CV2, (110) film, about 7 Å thick, with Ti for the outermost V; GGA-PBEsol; mean density of states in a window of roughly ±0.2 eV centred on EF 0.987 states/eV per atom
LaRhSn2 intermetallic (Cmcm); HSE06; mean density of states in a window of roughly ±0.2 eV centred on EF 0.365 states/eV per atom
Mg4In4Sn intermetallic (I4/mmm); r²SCAN+SOC; mean density of states in a window of roughly ±0.2 eV centred on EF 0.406 states/eV per atom
Pd2Au5Ag2 intermetallic, (001) film, about 8 Å thick (on the ordered crystal's own axes), with Cu for the outermost Au; GGA-PBEsol (remark: doubtful); mean density of states in a window of roughly ±0.2 eV centred on EF 0.286 states/eV per atom
Sc2NiAg intermetallic (P4/mmm), (110) slab, 9.0 Å film; r²SCAN; mean density of states in a window of roughly ±0.2 eV centred on EF 0.829 states/eV per atom
Ti3NbFe2 intermetallic (P4/mmm), (110) slab, 6.2 Å film; HSE06; mean density of states in a window of roughly ±0.2 eV centred on EF 0.560 states/eV per atom
Pt6Cu5Al intermetallic (Cmmm), (010) slab, 11.7 Å film; LDA; mean density of states in a window of roughly ±0.2 eV centred on EF 0.499 states/eV per atom
uranium bismuth telluride UBiTe (P4/nmm), (001) slab, 8.9 Å film; LDA; mean density of states in a window of roughly ±0.2 eV centred on EF 3.428 states/eV per atom; spin polarisation near the Fermi level 92.71 %; largest local spin magnetic moment μ_spin 2.439 μ_B
Mg2ScZn (P4mm); r²SCAN; mean density of states in a window of roughly ±0.2 eV centred on EF 0.721 states/eV per atom; ⟨vF⟩ 4.201 10⁵ m/s
Sn2S2SeTe (Pm), sheet, 1 layer; rev-vdW-DF2; mean density of states in a window of roughly ±0.2 eV centred on EF 0.232 states/eV per atom
WPd12 (Im-3), (001) surface, 3.7 Å film; GGA-PBEsol; mean density of states in a window of roughly ±0.2 eV centred on EF 1.331 states/eV per atom
Y3Pt2Ni, (110) film, about 12 Å thick ({110} on the underlying cubic axes), with Co for the outermost Pt; r²SCAN; mean density of states in a window of roughly ±0.2 eV centred on EF 0.775 states/eV per atom
fluorite protactinium(IV) oxide, (110) slab, 3.8 Å film; HSE06; mean density of states in a window of roughly ±0.2 eV centred on EF 0.655 states/eV per atom
MgZrRh intermetallic (Pnma), (001) slab, 4.1 Å film; r²SCAN; mean density of states in a window of roughly ±0.2 eV centred on EF 0.812 states/eV per atom
IrCo (P-6m2), (11-20) surface, 7.9 Å film; HISS; mean density of states in a window of roughly ±0.2 eV centred on EF 0.184 states/eV per atom; spin polarisation near the Fermi level 46.98 %; largest local spin magnetic moment μ_spin 2.396 μ_B
YZnSn2, (100) film, about 9 Å thick, with Si for the outermost Sn; r²SCAN; mean density of states in a window of roughly ±0.2 eV centred on EF 0.389 states/eV per atom